1. C₁₀H₈Cl₂Fe (No. 15): r2SCAN+rVV10 E_f 0.00 eV atom⁻¹
2. FrPuO4 (P4/mmm): r2SCAN shifted to the HSE06 gap theoretical energy difference ΔE (absorption onset minus band gap) 0.42 eV, direct absorption onset at α = 10 μm⁻¹ 2.77 eV, 589 nm absorption coefficient due to k-conserving transitions 0.00 per μm, theoretical maximum power conversion efficiency of a 0.5 μm thick solar cell from direct absorption 8.7 %
3. C₃H₆ClNO (No. 14): r2SCAN+rVV10 N 2p PDOS per atom integrated over occupied states 4.1, barycentre of the filled part of the N 2p band referenced to the valence band edge Ev -4.68 eV, Cl 3p PDOS per atom integrated over occupied states 5.2, barycentre of the filled part of the Cl 3p band referenced to the valence band edge Ev -1.82 eV
4. Ba₂CuMgV₂F₁₄ (No. 15): HSE magnitude of the largest V magnetic moment within atomic spheres 1.51 μ_B, magnitude of the largest Cu magnetic moment within atomic spheres 0.82 μ_B
5. Zr2IrGe2 (P4/mbm): r²SCAN N(EF) including spin-orbit coupling 0.62 per eV per atom
6. Pb₂Cl₃F (No. 12): r2SCAN+rVV10 shifted to the HSE06 gap direct absorption onset at α = 1 μm⁻¹ 4.38 eV, theoretical energy difference ΔE (absorption onset minus band gap) 0.29 eV, direct absorption onset at α = 10 μm⁻¹ 5.11 eV, 589 nm absorption coefficient due to k-conserving transitions 0.00 per μm, theoretical maximum power conversion efficiency of a 0.5 μm thick solar cell from direct absorption 0.0 %
7. VO₂ (No. 15): r2SCAN+U 11 component of the elastic stiffness tensor in Voigt notation 249 GPa, 12 component of the elastic stiffness tensor in Voigt notation 85.9 GPa, 13 component of the elastic stiffness tensor in Voigt notation 77.8 GPa, 22 component of the elastic stiffness tensor in Voigt notation 135 GPa, 23 component of the elastic stiffness tensor in Voigt notation 45.8 GPa, 33 component of the elastic stiffness tensor in Voigt notation 165 GPa
8. Ra₂In₂O₅ (No. 46): HSE theoretical direct gap Eg^dir 1.89 eV, theoretical band gap with SOC 1.90 eV, theoretical Eg^dir (with SOC) 1.90 eV